a Ge dangling bond (backed by two Si and one Ge) near the interface of SiO2 on relaxed Si0.25Ge0.75(001), 0.9 Å into the Si0.25Ge0.75 from interface 1, total charge 0, reaction: Ge-H + H′2 → Ge-H′ + HH′ by r2SCAN + transition-state theory with a kT/h prefactor (remark: one path at one site in one model; the products have a lower arrangement; the same calculation in HSE06 missed its lab check) => common logarithm of the zero-point-corrected back-reaction rate in s⁻¹ at 125 °C -14.4, common logarithm of the zero-point-corrected back-reaction rate in s⁻¹ at 400 °C -3.0
initially clean Ge(100)-p(2×2) with buckled dimers after adsorption of 1.6 I atoms per nm², reaction HI(g) → I(surface) + 1/2 H2(g), surface area of 1.28 nm² per cell by RPBE//r2SCAN+rVV10 (remark: r2SCAN+rVV10 missed its lab check on metals) => ΔE<sub>r</sub> averaged over coverage from 0 to this value -1.16 eV
Ti(C<sub>6</sub>H<sub>6</sub>)<sub>2</sub> adsorbate on the Si termination of TiSi<sub>2</sub>(111) (C54 structure) with an existing hydrogen adlayer of 13.2 atoms nm⁻², in-plane cell area 1.82 nm² by rev-vdW-DF2 (remark: the surface itself rearranges; the layer rearranges into a lower form than its reference; the layer has a lower arrangement that the search missed; the search may have missed a lower arrangement of the layer; may include a further rebuilding of the surface) => total net Bader charge summed over the adsorbate atoms 0.24 e, Δφ on adsorption -0.80 eV, harmonic ν<sub>max</sub> of the adsorbate 3127 cm^-1
monoclinic HfO<sub>2</sub>(001)/amorphous SiO<sub>2</sub> stack, O atom (bonded to 4 Hf at 2.14 to 2.27 Å; 2.4 Å from the defect's centre; 5.1 Å into the monoclinic HfO2 from the interface) at an O vacancy (charge 0; 5.9 Å into the monoclinic HfO2 from the interface) in a stack by r2SCAN ΔSCF on HSE06 geometries (remark: atoms' shifts narrowly missed their lab check; one small model of the interface) => O 1s chemical shift relative to the same atom in the absence of the defect 0.11 eV
elementary step CH3CH(CH3)NC(C)NCH(CH3)CH3* → CH3CH(CH3)NCC* + CH3CH(CH3)N* on CoSi2(110) with mixed Co/Si termination by r2SCAN+rVV10//rev-vdW-DF2 (remark: the same calculation in rev-vdW-DF2 missed its lab check) => activation energy from the adsorbed reactant 0.77 eV
interfacial In dangling bond backed by two As and one O, with H added, in Al<sub>2</sub>O<sub>3</sub> on In-terminated InAs(001), 0.5 Å inside InAs from interface 2, where its bottom cation-terminated (001) surface meets Al<sub>2</sub>O<sub>3</sub> by r²SCAN (remark: one site in one model; this method missed its lab check) => In–H separation at charge state 0 1.701 Å, harmonic In-H stretching-mode wavenumber (q = 0) 1883 cm^-1, anharmonic In-H stretch vibration wavenumber, q = 0 1829 cm^-1, harmonic ω(In-D) at charge state 0 1338 cm^-1, anharmonic stretch wavenumber of the In-D bond, charge 0 1310 cm^-1
HZO (Pc, no. 7), H<sub>i</sub>–Ta<sub>Hf</sub> pair, M<sub>tot</sub> = 0 μ_B at q = +2, M<sub>tot</sub> = 1 μ_B at q = +1 by HSE06 + one-dimensional multiphonon theory (remark: one charge is never the lowest (negative U); the pair isn't bound at some charges; from an extrapolated curve; near or past the s-wave limit, so it only shows fast capture; such values missed their lab check badly, and real capture can be far faster) => direct NMP electron capture cross section, 300 K, charge state +2 7.4e-14 cm², direct NMP electron capture cross section, 150 K, charge state +2 1.4e-13 cm², direct NMP electron capture cross section, 450 K, charge state +2 5.4e-14 cm², electron trapping coefficient at 300 K via direct multiphonon emission, trap charge state +2 prior to capture 6.5e-07 cm³/s, E<sub>σ</sub> for electron capture near 300 K, initial charge state q = +2 -0.02 eV
amorphous InGaO_x (In/Ga = 3/1), H atom (neighbours In at 1.92 Å (which has 5 O), In at 2.14 Å (6 O); nearest O at 2.52 and 2.58 Å) at an O vacancy holding one H (charge +1; as H on metal; the missing O was bonded to 3 In and 1 Ga; nearest metals In at 2.1 Å, Ga at 2.2 Å, In at 2.2 Å, In at 2.5 Å and In at 3.4 Å) by HSE06 on r2SCAN geometries (remark: such values missed their lab check, which had only other elements; a learned potential made the glass) => ²H quadrupole coupling C_Q (eQV_zz/h) 0.030 MHz, asymmetry parameter η of the electric field gradient tensor 0.62
[Ir(cyclo-CCHCHCHCH)(CH<sub>2</sub>CHCHCH<sub>2</sub>)] adsorbed on the (100) surface of iridium by rev-vdW-DF2 (remark: an adsorbate's ring lies on the surface, and has nearly left its metal) => shortest bond from adsorbate Ir to surface Ir 2.56 Å, minimum adsorbate–surface C–Ir distance 2.08 Å, r<sub>max</sub>(C–C), adsorbate-internal bonds 1.52 Å, longest intra-adsorbate Ir-C bond length 2.15 Å
α-alumina, Hg<sub>Al</sub>, M<sub>tot</sub> = 1 μ_B at q = -2, M<sub>tot</sub> = 0 μ_B at q = -3 by HISS (remark: such values missed their lab check) => ΔE<sub>rel</sub> at q = -2, initial geometry q = -3 1.51 eV, Huang–Rhys factor in charge state -2, starting from the geometry of charge state -3 30, effective vibrational energy ħΩ of the charge -2 state along the -2/-3 configuration coordinate 42 meV, ΔE<sub>rel</sub> at q = -3, initial geometry q = -2 1.43 eV, Huang–Rhys factor in charge state -3, starting from the geometry of charge state -2 29, effective vibrational energy ħΩ of the charge -3 state along the -2/-3 configuration coordinate 40 meV
α-quartz GeO2 (P3121), Hf on Ge's site next to a vacancy of Ge, in its lowest form at each charge by HSE06 (remark: the supercell may bias an open shell's anisotropy; depends on the cell's size; not checked against measurements) => algebraically smallest eigenvalue of P<sub>ij</sub>, the elastic dipole tensor, in the -1 charge state with E<sub>F</sub> at the valence-band edge (positive if the crystal expands) -13.5 eV, elastic dipole tensor, middle principal component, q = -1, E<sub>F</sub> at VBM, positive if the defect expands the lattice -0.2 eV, highest elastic dipole principal value for the defect with charge -1, Fermi level at the top of the valence band (expansion positive) 12.6 eV
amorphous In-Ga-Zn oxide (In:Ga:Zn = 5:1:6), O atom (bonded to 2 In and 1 Zn; 3.06 Å from the defect) at an O vacancy holding two H (charge +2; as one H on metal and a hydroxyl; the missing O was bonded to 2 In and 1 Ga; nearest metals Ga at 1.8 Å, In at 2.3 Å, In at 2.4 Å, Zn at 3.4 Å and Zn at 3.7 Å) by LAK on r2SCAN geometries (remark: such values missed their lab check; a learned potential made the glass) => ¹⁷O quadrupole coupling C_Q (eQV_zz/h) 5.87 MHz
bixbyite yttrium oxide, V<sub>Y</sub>-mediated Fe<sub>Y</sub> diffusion, path: the lowest for long-range travel, charge -3 by HSE06 (remark: a rival form or path lies close; the supercell may bias an open shell's anisotropy; not checked against measurements) => strain derivative of the migration barrier for biaxial strain in the (001) plane (tensile positive), minimum over orientations -82 meV/%, biaxial strain sensitivity of the activation energy for migration, (001) plane, tension positive, signed maximum over orientations 183 meV/%, smallest signed change in migration barrier per unit tensile strain over all orientations, uniaxial stress along [110] -91 meV/%, max. dE_m/dε over orientations (uniaxial stress ∥ [110], tensile ε > 0) 107 meV/%
bare Pd(111), ordered monolayer of the phosphonic acid C10H6F17O3P (R-PO(OH)2 → RPO3H* + ½ H2, R = 1H,1H,2H,2H-perfluorodecyl), 3.81 molecules per nm², 1 per cell by BEEF-vdW on rev-vdW-DF2 geometries (remark: not checked against measurements; r2SCAN+rVV10's magnetism here may be an artefact) => grafting energy per molecule from the vapour onto the ungrafted surface (favourable when negative) -1.15 eV, Φ<sub>bare</sub> 5.46 eV
trigonal Al<sub>3</sub>Ni<sub>2</sub> (P-3m1, no. 164), P at a vacancy trap on the Ni sublattice by PBEsol on rescaled r2SCAN geometries (remark: not checked against measurements) => log₁₀ c<sub>v</sub> for 50% P trapping at 100 °C (c<sub>v</sub> in vacancies per host atom) -11.7, log₁₀ c<sub>v</sub> for 50% P trapping at 400 °C (c<sub>v</sub> in vacancies per host atom) -6.7, log₁₀ c<sub>v</sub> for 50% P trapping at 800 °C (c<sub>v</sub> in vacancies per host atom) -4.3
reaction Sc(Me-amd)Cp2* → ScCp2* + Me-amd* on Al/Sc-terminated Al3Sc(111) precovered with 6.9 CH3 per nm², 2.03 nm² cell, Me-amd: N,N'-dimethylacetamidinate by rev-vdW-DF2 (remark: this method missed its lab check on clean surfaces' barriers; the layer rearranges into a higher form than its reference, and a lower one may exist; DFT didn't follow the whole path; it binds differently on the clean surface; the clean surface's value is doubtful) => transition-state destabilization relative to the clean surface, both energies referenced to the gas (positive = less stable) 3.06 eV
amorphous In-Zn oxide (In:Zn = 1:2), O atom (bonded to 2 In and 1 Zn; to 2 In and 2 Zn without the defect; 3.07 Å from the defect) at an O vacancy (charge 0; the missing O was bonded to 2 In and 2 Zn; nearest metals In at 1.5 Å, Zn at 1.9 Å, Zn at 2.4 Å, In at 2.5 Å and Zn at 2.9 Å) by HSE06 on r2SCAN geometries (remark: such values missed their lab check; a learned potential made the glass; includes a lasting rearrangement of the glass) => ¹⁷O quadrupole coupling C_Q (eQV_zz/h) 3.96 MHz
elementary step Ni(CO)<sub>4</sub>* → Ni(CO)<sub>3</sub>* + CO* on Ni-terminated δ-phase Ni<sub>2</sub>Si(100) (b < a < c setting) by RPBE//rev-vdW-DF2 (remark: it probably has a faster way to split; no saddle, as the path falls straight to the products) => energy barrier of the proposed pathway from the adsorbed reactant 0.41 eV, highest energy on the proposed pathway, relative to the vapour-phase reactant -0.58 eV
amorphous 1:2:1 indium-gallium-zinc oxide, Zn atom (bonded to 4 O; 3.95 Å from the defect) at interstitial H (charge +1; as a hydroxyl; nearest metals Zn at 2.3 Å, In at 2.4 Å, Ga at 2.6 Å, In at 2.6 Å and Ga at 2.8 Å) by HSE06 on r2SCAN geometries (remark: such values missed their lab check; a learned potential made the glass) => C_Q (e²qQ/h) of ⁶⁷Zn 14.7 MHz
cubic gallium antimonide (F-43m, no. 216), Sb PKA, single 14.3 eV recoil along [-0.2 -1 -0.57] in a 144-atom cell at 0 K, 4-fold Ga coordination, launched 29° from the vector to a bonded neighbour, initial line of flight passing 1.3 Å from the Ga atom 2.3 Å ahead by r2SCAN molecular dynamics => number of surviving Ga vacancies 1, number of surviving Sb vacancies 0.00, final count of defect atoms (interstitials + shifted atoms + antisites) 1, number of same-species replacements 0.00, final PKA distance d<sub>final</sub> from its starting site 0.3 Å
orthorhombic Hf0.5Zr0.5O2(100) on amorphous SiO2, Hf atom (bonded to 6 O at 1.97 to 2.40 Å; 3.1 Å from the defect's centre; 1.3 Å into the orthorhombic Hf0.5Zr0.5O2 from the interface) at an O vacancy with added N (charge +5; 1.4 Å into the amorphous SiO2 from the interface) in a stack by HSE06 ΔSCF (remark: atoms' shifts narrowly missed their lab check; one small model of the interface; the alloy is an ordered stand-in; includes a wider rearrangement of the stack; atoms move off their sites; the frozen core made Hf's shifts 21% too large in test molecules) => Hf 4f core-level shift vs. the average line in pristine orthorhombic Hf<sub>0.5</sub>Zr<sub>0.5</sub>O<sub>2</sub> 1.42 eV
amorphous 3:1:1 indium-gallium-zinc oxide, O atom (bonded to 3 In and 1 Zn; to 3 In without the defect; 3.33 Å from the defect) at an O vacancy (charge 0; the missing O was bonded to 3 In and 1 Zn; nearest metals In at 1.8 Å, In at 2.1 Å, Zn at 2.4 Å, In at 2.4 Å and Ga at 2.9 Å) by HSE06 on r2SCAN geometries (remark: such values missed their lab check; a learned potential made the glass) => ¹⁷O quadrupole coupling C_Q (eQV_zz/h) 2.88 MHz
water-solvated [Ce(C<sub>2</sub>H<sub>4</sub>NO<sub>2</sub>)<sub>2</sub>(OH)(H<sub>2</sub>O)<sub>3</sub>] complex, dodecahedral, doublet, ligand bound by 2 amine N and 2 carboxyl O; ligand, in any protonation state: glycinate by ωB97M-V/SMD//B3LYP-D4 with no outer waters => Ce partial atomic charge (IAO) 1.33 e, mean intrinsic atomic orbital charge per glycinate ligand -0.57 e, partial charge on the hydroxide ligand from intrinsic atomic orbital analysis -0.53 e, IAO charge per coordinated H2O (avg.) 0.11 e, IAO partial charge of the most positively charged hydrogen atom 0.425 e, N<sub>α</sub> − N<sub>β</sub> on Ce 1.01
m-hafnium oxide, P<sub>O</sub>, threefold-coordinated O site, charge state -1, P displaced off-site on relaxation by r²SCAN => shortest P–O distance among the neighbors of P and of its initial site 2.76 Å, P–O bond-stretching force constant (closest O atom among the neighbours of P and of its original site) 4.1 eV/Å², distance r(P–O) to the 2nd nearest of the O atoms adjacent to P or to its site before relaxation 2.94 Å, longitudinal force constant between P and the 2nd nearest of the O atoms neighboring it or its starting site 2.6 eV/Å²
polar orthorhombic (Pca21) Hf<sub>0.75</sub>Zr<sub>0.25</sub>O<sub>2</sub> with Mg on 3.12% of the cation sites and compensating vacancies on 1.56% of the O sites, zero pressure, single Hf<sub>23</sub>Zr<sub>8</sub>MgO<sub>63</sub> SQS realization, uniform (no nucleation or domain walls) switching through the tetragonal phase by LDA (remark: not checked against measurements) => ferroelectric switching barrier 50.4 meV per formula unit, energy of the polarization-reversed state with respect to the starting state, for a fixed dopant arrangement 8.6 meV per formula unit, spontaneous polarisation along c, taken as half the switched charge 52.7 μC/cm2
tetragonal AlInP<sub>2</sub> (P-4m2, no. 115), W<sub>i</sub> by r²SCAN => tungsten Bader net charge at a total defect charge of +4 0.92 e, tungsten Bader net charge at a total defect charge of +3 0.79 e, tungsten Bader net charge at a total defect charge of +2 0.60 e, tungsten Bader net charge at a total defect charge of +1 0.28 e, tungsten Bader net charge at a total defect charge of 0 0.11 e
ZnInGaO4 (R3m), Y on Ga's site, ordered model, neutral, 1e20 defects/cm³ by HSE06 (partly with r2SCAN force constants) + T-matrix and Boltzmann transport (remark: the same calculation in r2SCAN missed its lab check; the real, disordered material conducts heat much less well) => mean phonon-defect scattering rate at 1.5 THz (mass perturbation only) 0.041 ns⁻¹
ferroelectric orthorhombic (Pca2_1) Hf<sub>0.5</sub>Zr<sub>0.5</sub>O<sub>2</sub>(111) sandwiched between short-circuited Rh(111) electrodes, 6 cation planes thick, ordered alloy, fcc Rh strained to fit the film, abrupt single-domain model, polarization counted from cubic fluorite, polarized from bottom to top, with one O vacancy just under cation plane 6 from the bottom (by its place in the cubic fluorite), on a site that is fourfold in the bulk, one per 45 Å², neutral cell by RPBE on r2SCAN+rVV10 geometries (remark: not checked against measurements; includes a slide or shear of the stack) => ΔE<sub>vac</sub> (ref. O<sub>2</sub>, 0 K, uncorrected) 4.84 eV
one adsorbed silver atom at a step with a triangular microfacet (B type) on the (0001) surface of titanium by PBEsol (remark: the same calculation in r2SCAN+rVV10 missed its lab check on barriers) => migration barrier on the upper terrace, by hopping 0.030 eV, E<sub>a</sub> for hopping along the step foot 0.192 eV, step-descent barrier by hopping, from the upper step edge 0.746 eV, ES barrier for descent by hopping, E<sub>saddle</sub>(step) − E<sub>saddle</sub>(terrace) 0.798 eV, step-edge exchange barrier for downward transport, referenced to the adatom at the upper edge 0.322 eV, Ehrlich–Schwoebel barrier for exchange (step-descent saddle energy minus terrace saddle energy) 0.373 eV
reaction Ti(N(CH<sub>3</sub>)<sub>2</sub>)4* → Ti(N(CH<sub>3</sub>)<sub>2</sub>)3* + N(CH<sub>3</sub>)<sub>2</sub>* on Si/Ti-terminated Ti<sub>5</sub>Si<sub>3</sub>(0001) by r2SCAN+rVV10//rev-vdW-DF2 (remark: this method puts whole depositions too far uphill; run without spin, with rev-vdW-DF2's change with spin added; the program warned about an electronic state) => ΔE of reaction with adsorbates at infinite separation -1.26 eV
silicon, Cu<sub>i</sub>–Sn<sub>Si</sub> pair, M<sub>tot</sub> = 0 μ_B at q = +1, M<sub>tot</sub> = 1 μ_B at q = 0 by HSE06 (remark: depends on the cell's size) => offset ΔQ of the potential energy curve minima for charge states +1 and 0 0.26 amu^½ Å, largest single-atom relaxation between charge states +1 and 0 0.01 Å
interstitial O near the interface of HfO2/SiO2 on Si(110), 0.4 Å into the Si from interface 1, the upper (110) face of Si against SiO2, bonded to 2 Si at charge 0, bonded to 2 Si at charge -2, Fermi level at the VBM of Si, against O2 molecules by HISS (remark: one site in one model; not checked against measurements) => ΔH<sub>f</sub> (q = 0) -4.00 eV